formula	case	functional	remark	binding energy of H (positive for bound) referenced to the H interstitial 5.1 Å deep in GaN, EF at the conduction-band minimum of GaN [eV]
Ga vacancy-H complex in the near-interface region of Al2O3 on (0001) GaN	distance from interface 1 0.8 Å, within GaN, (0001) Ga-face in contact with Al2O3	DFT-HSE06	one site in one model; includes a wider rearrangement of the stack; not checked against measurements	3.30